Computed values

* TiPtSe4 [P-3m1], Sb substituting for Ti, 1 in 4: r²SCAN+rVV10 (remark: doubtful: it includes the strain energy of another functional's geometry) substitution energy 3.27 eV
* Ta2Si [I4/mcm]: GGA-PBEsol volume 15.9 Å3/atom
* Ta2O5 [Pmmn], Cl substituting for O (site 3 of 3), 10% Cl: r²SCAN (remark: doubtful: the moment doesn't fit the electron count, so bands are partly filled on this k-mesh) computed largest Eg near the Fermi energy 2.694 eV, computed E_gap (HOMO-LUMO) 0.000 eV; vs measured: undoped Ta2O5 (phase not stated): band gap = 4.2 eV (300 K)
* LaY3Al8 [P-4m2]: DFT-LDA (remark: doubtful: it includes the strain energy of another functional's geometry) mixing energy relative to YAl2 and LaAl2 in the Fd-3m structure 14.60 meV/atom
* CdO(001) surface [No. 225], 9.4 Å slab: WC mean density of states in a window of roughly ±0.2 eV centred on EF 0.170 states/eV per atom
* B2 CoFe(110) surface, 7.9 Å slab: GGA-PBEsol E_surf 2.63 J/m²
* ordered Cd0.5Hg0.5Br2 [No. 12]: PBE+D3(BJ) effective mass of electrons 0.29 m₀
* In3P2Sb(010) surface [No. 44], 13.1 Å slab: GGA-PBEsol electron affinity (EA) 4.28 eV
* Sc2YN3 [No. 164]: GGA-PBE (remark: doubtful: it includes the strain energy of another functional's geometry) ΔEf -1.88 eV/atom
* PbSi5C6 [No. 8], substitutional gallium on the silicon site (site 3 of 5), site fraction 1/10: DFT-LDA computed largest Eg near the Fermi energy 0.997 eV, computed E_gap (HOMO-LUMO) 0.000 eV
* RuCoCuAl3 [Amm2], (010) surface, 6.2 Å film: GGA-PBE mean density of states in a window of roughly ±0.2 eV centred on EF 0.625 states/eV per atom, spin polarization P close to the Fermi level 0.15 %
* NbHfO4 [No. 115], neutral lithium at an interstitial site, 24-atom supercell: GGA-PBE (remark: doubtful) mean density of states in a window of roughly ±0.4 eV centred on EF 0.585 states/eV per atom
* In3Al2P3As2 [Cm], neutral Al-on-In antisite (site 1 of 3), 30-atom cell, from the pure elements: PBE+D3(BJ) (remark: doubtful: it includes the strain energy of another functional's geometry) formation energy -0.74 eV
* Sn2CuAg2Pd3 [No. 25], substitutional arsenic on the tin site (site 1 of 2), 25% As substitution: optB88-vdW mean density of states in a window of roughly ±0.4 eV centred on EF 0.409 states/eV per atom
* MgCdZnO3 [P3m1], neutral Zn vacancy, 24-atom cell, from the pure elements: GGA-PBE formation energy 5.24 eV
* MoGeSi [No. 12]: MACE-MPA-0 (machine-learned potential) volume 14.5 Å3/atom
* InSc2N3(001) surface [No. 71], 4.8 Å slab: GGA-PBEsol mean nearest-neighbour (NN) spacing 2.229 Å, film thickness t from the outermost nuclear positions 3.240 Å, smallest interatomic separation 2.186 Å
* antifluorite Na2S(110) surface [No. 225], 13.9 Å slab: GGA-PBE mean nearest-neighbour (NN) spacing 2.794 Å, film thickness t from the outermost nuclear positions 11.48 Å, smallest interatomic separation 2.760 Å
* InSc2YN4 [No. 139]: DFT-LDA (remark: doubtful: it includes the strain energy of another functional's geometry) ΔEf -1.65 eV/atom
* MnFeRh2 [Fm-3m]: GGA-PBEsol (remark: doubtful) ρ 9.897 g/cm3, mean nearest-neighbour (NN) spacing 2.584 Å, cell parameter a 5.967 Å, mean Fe–neighbor distance (8 nearest neighbors) 2.584 Å, mean Mn–neighbor distance (8 nearest neighbors) 2.584 Å
* AlZr2N MAX phase, substitutional gallium on the aluminum site, site fraction 1/8: DFT-LDA (remark: doubtful: it includes the strain energy of another functional's geometry) substitution energy -0.26 eV
* Zn3Ti3N [No. 227], substitutional oxygen on the nitrogen site, site fraction 1/4: MACE-MPA-0 (machine-learned potential) substitution energy -1.37 eV
* LiInTe2 [P3m1], (11-20) surface, 9.2 Å film: GGA-PBE E_vac − E_VBM 5.48 eV
* wurtzite GaN(10-10) surface [No. 186], 11.2 Å slab: PBE0@PBE E_vac − E_VBM 6.85 eV; vs measured: GaN (P63mc): ionisation energy = 7.5 eV (p-type; sum of electron affinity and band gap)